First-principles data

Formula & Case & Functional & Remark & Result \\
\hline
process Si(NH2)(OSiH3)3 + H2O → Si(OH)(NH2)(OSiH3)2 + SiH3(OH) in the aqueous phase & 1 molar in pure water, molecules treated as undissociated, explicit solvent omitted & r2SCAN-D4/SMD//B3LYP-D4 & checked against only a few measurements & ΔG_rxn at 25 °C 4.0 kJ/mol \\
the aqueous reaction HCl + Hf(OH)3(NHHf(OH)3) → Hf(OH)3(NH2) + HfCl(OH)3 & undissociated molecules at 1 mol/L in pure water, no explicit solvent & ωB97M-V/C-PCM//B3LYP-D4 & checked against only a few measurements & ΔG_rxn at 25 °C -80.9 kJ/mol \\
process HCl + GeF(OH)3 → HF + GeCl(OH)3 in the aqueous phase & 1 molar in pure water, molecules treated as undissociated, explicit solvent omitted & r2SCAN-D4/SMD//B3LYP-D4 & checked against only a few measurements; the continuum hydrates HF too weakly & ΔG_rxn at 25 °C -3.9 kJ/mol \\
the aqueous reaction HF + H6O10Si6 (SMILES O[Si]12O[SiH]3O[SiH]4O[SiH](O3)O[SiH](O[SiH](O4)O1)O2) → H7FO10Si6 (SMILES O[SiH]1O[SiH]2O[SiH](O1)O[SiH]1O[SiH](O2)O[Si](O)(F)O1) & undissociated molecules at 1 mol/L in pure water, no explicit solvent & ωB97M-V/C-PCM//B3LYP-D4 & checked against only a few measurements & ΔG_rxn at 25 °C -11.0 kJ/mol \\
process Si(CH3)2(NH2)(NHSiH3) + H2O → Si(OH)(CH3)2(NH2) + SiH3(NH2) in the aqueous phase & 1 molar in pure water, molecules treated as undissociated, explicit solvent omitted & ωB97M-V/SMD//B3LYP-D4 & checked against only a few measurements & ΔG_rxn at 25 °C -42.0 kJ/mol; ΔE_rxn (electronic) -28.7 kJ/mol \\
the aqueous reaction H2SO4 + Hf(OH)3(OHf(OH)3) → S(O)2(OH)(OHf(OH)3) + Hf(OH)4 & undissociated molecules at 1 mol/L in pure water, no explicit solvent & PBE0-D3(BJ)/SMD//B3LYP-D4 & checked against only a few measurements & ΔG_rxn at 25 °C -30.5 kJ/mol \\
reaction between H3PO4 and Si(OH)3(OSiF3) in aqueous solution giving Si(OH)3(OP(O)(OH)2) and SiF3(OH) & 1 molar in pure water, molecules treated as undissociated, explicit solvent omitted & LC-ωPBE-D3(BJ)/SMD//B3LYP-D4 & checked against only a few measurements & ΔG_rxn at 25 °C 6.6 kJ/mol \\
reaction between H3PO4 and Ga(OH)2(AsH2)(H2O) in aqueous solution giving P(O)(OH)2(OGa(OH)2(H2O)) and AsH3 & 1 molar in pure water, molecules treated as undissociated, explicit solvent omitted & DLPNO-CCSD(T)/CBS//B3LYP-D4 plus ωB97M-V/SMD solvation & checked against only a few measurements & ΔG_rxn at 25 °C -36.9 kJ/mol \\
the aqueous reaction H2O2 + Zn(OH)(OGa(OH)2(H2O))(H2O)2 → Zn(OH)(OOH)(H2O)2 + Ga(OH)3(H2O) & undissociated molecules at 1 mol/L in pure water, no explicit solvent & PBE0-D3(BJ)/SMD//B3LYP-D4 & checked against only a few measurements & ΔG_rxn at 25 °C 74.4 kJ/mol \\
aqueous reaction HF + Si(OH)3(OSiF2(OSi(OH)3)) → Si(OH)4 + Si(OH)3(OSiF3) & 1 molar in pure water, molecules treated as undissociated, explicit solvent omitted & DLPNO-CCSD(T)/CBS//B3LYP-D4 plus ωB97M-V/SMD solvation & checked against only a few measurements; the continuum hydrates HF too weakly & ΔG_rxn at 25 °C -19.0 kJ/mol \\
process SiH2F(GeH3) + H2O2 → H2O + SiHF(OH)(GeH3) in the aqueous phase & 1 molar in pure water, molecules treated as undissociated, explicit solvent omitted & PBE0-D3(BJ)/SMD//B3LYP-D4 & checked against only a few measurements & ΔG_rxn at 25 °C -433.1 kJ/mol \\
aqueous reaction H3PO4 + H6O9Si3 (SMILES O[Si]1(O)O[Si](O)(O)O[Si](O)(O)O1) → Si(OH)2(OP(O)(OH)2)(OSi(OH)2(OSi(OH)3)) & 1 molar in pure water, molecules treated as undissociated, explicit solvent omitted & ωB97M-V/C-PCM//B3LYP-D4 & checked against only a few measurements & ΔG_rxn at 25 °C 2.2 kJ/mol \\
reaction of Hf(OH)3(OHf(OH)3) with HBr in water to yield HfBr(OH)3 and Hf(OH)4 & 1 molar in pure water, molecules treated as undissociated, explicit solvent omitted & LC-ωPBE-D3(BJ)/SMD//B3LYP-D4 & checked against only a few measurements & ΔG_rxn at 25 °C -34.2 kJ/mol \\
aqueous reaction HF + H16Si10 (SMILES [SiH2]1[SiH]2[SiH2][SiH]3[SiH2][SiH]1[SiH2][SiH]([SiH2]2)[SiH2]3) → H15FSi10 (SMILES F[Si]12[SiH2][SiH]3[SiH2][SiH]([SiH2][SiH]([SiH2]3)[SiH2]1)[SiH2]2) + H2 & 1 molar in pure water, molecules treated as undissociated, explicit solvent omitted & DLPNO-CCSD(T)/CBS//B3LYP-D4 plus ωB97M-V/SMD solvation & checked against only a few measurements; the continuum hydrates HF too weakly & ΔG_rxn at 25 °C -64.7 kJ/mol \\
the aqueous reaction SiF(NH2)2(N(SiH3)2) + H3PO4 → SiF(NH2)2(OP(O)(OH)2) + SiH3(NHSiH3) & undissociated molecules at 1 mol/L in pure water, no explicit solvent & PBE0-D3(BJ)/SMD//B3LYP-D4 & checked against only a few measurements & ΔG_rxn at 25 °C -42.3 kJ/mol \\
the aqueous reaction H2O + SiF3(OH) → HF + SiF2(OH)2 & undissociated molecules at 1 mol/L in pure water, no explicit solvent & ωB97M-V/C-PCM//B3LYP-D4 & checked against only a few measurements & ΔG_rxn at 25 °C 17.2 kJ/mol \\
reaction between Si(OH)(CH3)3 and H3PO4 in aqueous solution giving Si(CH3)3(OP(O)(OH)2) and H2O & 1 molar in pure water, molecules treated as undissociated, explicit solvent omitted & DLPNO-CCSD(T)/CBS//B3LYP-D4 plus ωB97M-V/SMD solvation & checked against only a few measurements & ΔG_rxn at 25 °C -10.9 kJ/mol \\
the aqueous reaction CH3C(O)OOH + H14OSi9 (SMILES O[Si]12[SiH2][SiH]3[SiH2][SiH]([SiH2][SiH]1[SiH2]3)[SiH2]2) → CH3COOH + H14O2Si9 (SMILES O[Si]12O[SiH]3[SiH2][SiH]([SiH2][SiH]([SiH2]3)[SiH2]1)[SiH2]2) & undissociated molecules at 1 mol/L in pure water, no explicit solvent & ωB97M-V/C-PCM//B3LYP-D4 & checked against only a few measurements & ΔG_rxn at 25 °C -509.8 kJ/mol \\
process HF + GeH(SiH3)3 → GeHF(SiH3)2 + SiH4 in the aqueous phase & 1 molar in pure water, molecules treated as undissociated, explicit solvent omitted & DLPNO-CCSD(T)/CBS//B3LYP-D4 plus ωB97M-V/SMD solvation & checked against only a few measurements; the continuum hydrates HF too weakly & ΔG_rxn at 25 °C -12.6 kJ/mol \\
process HF + Si(OH)3(SiH2OH) → SiH2F(OH) + SiH(OH)3 in the aqueous phase & 1 molar in pure water, molecules treated as undissociated, explicit solvent omitted & LC-ωPBE-D3(BJ)/SMD//B3LYP-D4 & checked against only a few measurements; the continuum hydrates HF too weakly & ΔG_rxn at 25 °C -152.6 kJ/mol \\
process H2O2 + SiH2(OH)(PH2) → H2O + SiH2(OH)(OPH2) in the aqueous phase & 1 molar in pure water, molecules treated as undissociated, explicit solvent omitted & ωB97M-V/C-PCM//B3LYP-D4 & checked against only a few measurements & ΔG_rxn at 25 °C -402.4 kJ/mol \\
reaction between H2SO4 and SiF2(OH)(OSiH3) in aqueous solution giving SiF2(OH)(OS(O)2(OH)) and SiH3(OH) & 1 molar in pure water, molecules treated as undissociated, explicit solvent omitted & LC-ωPBE-D3(BJ)/SMD//B3LYP-D4 & checked against only a few measurements & ΔG_rxn at 25 °C 40.2 kJ/mol \\
process HOCl + SiH2(GeH3)2 → HCl + SiH2(GeH3)(OGeH3) in the aqueous phase & 1 molar in pure water, molecules treated as undissociated, explicit solvent omitted & LC-ωPBE-D3(BJ)/SMD//B3LYP-D4 & checked against only a few measurements & ΔG_rxn at 25 °C -331.0 kJ/mol \\
process S(O)2(OH)(OOH) + GeH2(GeH3)2 → H2SO4 + GeH2(GeH3)(OGeH3) in the aqueous phase & 1 molar in pure water, molecules treated as undissociated, explicit solvent omitted & LC-ωPBE-D3(BJ)/SMD//B3LYP-D4 & checked against only a few measurements & ΔG_rxn at 25 °C -365.4 kJ/mol \\
conversion of Zn(OH)(OIn(OH)2(H2O))(H2O)2 into In(OH)3(H2O) and ZnCl(OH)(H2O)2 by reaction with HCl in water & 1 molar in pure water, molecules treated as undissociated, explicit solvent omitted & LC-ωPBE-D3(BJ)/SMD//B3LYP-D4 & checked against only a few measurements & ΔG_rxn at 25 °C -43.8 kJ/mol \\
the aqueous reaction HF + Ge(SiH3)2(OSiH3)2 → GeF(SiH3)(OSiH3)2 + SiH4 & undissociated molecules at 1 mol/L in pure water, no explicit solvent & LC-ωPBE-D3(BJ)/SMD//B3LYP-D4 & checked against only a few measurements; the continuum hydrates HF too weakly & ΔG_rxn at 25 °C -57.7 kJ/mol \\
the aqueous reaction H2O + SiCl(OH)3 → HCl + Si(OH)4 & undissociated molecules at 1 mol/L in pure water, no explicit solvent & ωB97M-V/C-PCM//B3LYP-D4 & checked against only a few measurements & ΔG_rxn at 25 °C -15.2 kJ/mol \\
the aqueous reaction HF + H6O9Si3 (SMILES O[Si]1(O)O[Si](O)(O)O[Si](O)(O)O1) → Si(OH)3(OSi(OH)2(OSiF(OH)2)) & undissociated molecules at 1 mol/L in pure water, no explicit solvent & ωB97M-V/C-PCM//B3LYP-D4 & checked against only a few measurements & ΔG_rxn at 25 °C -15.2 kJ/mol \\
process H2O2 + Si(OH)(GeH3)(SiH3)2 → H2O + Si(OH)(GeH3)(SiH3)(OSiH3) in the aqueous phase & 1 molar in pure water, molecules treated as undissociated, explicit solvent omitted & ωB97M-V/C-PCM//B3LYP-D4 & checked against only a few measurements & ΔG_rxn at 25 °C -520.9 kJ/mol \\
the aqueous reaction HF + SnH3(SiH3) → SiH3F + SnH4 & undissociated molecules at 1 mol/L in pure water, no explicit solvent & PBE0-D3(BJ)/SMD//B3LYP-D4 & checked against only a few measurements; the continuum hydrates HF too weakly & ΔG_rxn at 25 °C -72.4 kJ/mol \\
the aqueous reaction H3PO4 + [B(OH)3(OSiH3)]⁻ → [P(O)(OH)2(OB(OH)3)]⁻ + SiH3(OH) & undissociated molecules at 1 mol/L in pure water, no explicit solvent & r2SCAN-D4/SMD//B3LYP-D4 & checked against only a few measurements & ΔG_rxn at 25 °C -44.1 kJ/mol \\
the aqueous reaction NH3 + Si(OH)2(GeH3)2 → Si(OH)2(NH2)(GeH3) + GeH4 & undissociated molecules at 1 mol/L in pure water, no explicit solvent & ωB97M-V/SMD//B3LYP-D4 & checked against only a few measurements & ΔG_rxn at 25 °C -64.0 kJ/mol; ΔE_rxn (electronic) -58.7 kJ/mol \\